Computed values

Cd1 Hg1 O2 in C2/m, No. 12, substitutional Li impurity at the Hg site (Li_Hg) by r2SCAN with HSE06 band edges (remark: The perfect crystal gains by a distortion that a defect or a carrier set off in another calculation, so it is probably unstable at 0 K, and these numbers are for the undistorted form) -> unpaired electrons (charge +2) 1, unpaired electrons (charge +1) 0.00, unpaired electrons (charge -1) 0.00
cubic boron monoarsenide, complex formed by a substitutional Si impurity at the As site and a substitutional Si impurity at the B site (Si_As–Si_B) by DFT-HSE06 -> net spin moment (charge 0) 0 μB